Simulation summary

| formula | space group | system | theory | result |
|---|---|---|---|---|
| Ti$_4$Ni$_4$In$_2$SbP | #82 | - | PBEsol | frequency of the lowest Γ-point optical mode (negative values denote imaginary frequencies) 101.8 cm⁻¹ |
| stannite ZnCu₂GeS₄ | - | - | vdW-DF-cx | formation energy -0.53 eV per atom |
| Y$_6$BiO$_{12}$ | #148 | -2.4% uniaxial strain along [0001] | MACE-MPA-0 (machine-learned potential) | elastic strain energy 5.010 meV atom⁻¹; longitudinal stress in uniaxial tension (+) or compression (−) -4.674 GPa |
| Mo$_2$WRu$_3$Ni$_6$ | #12 | - | PBEsol | atomic volume 12.3 Å3/atom |